First-principles data

rev-vdW-DF2 run on rhombohedral Ag₅Sb₂ [R3̄m, no. 166] finished: volume = 20.2 Å³/atom
r2SCAN meta-GGA run on LiAuGe2Cl6 [P1], (1-11) surface finished: E_surf = 0.07 J/m²